Compound, Space group, Functional, Result
AuInPd, F-43m, PBEsol, cell volume per atom 20.4 Å³/atom
LaCo2Ge2, I4/mmm, AM05, electronic density of states near the Fermi level (within about 0.2 eV) 0.881 states/eV per atom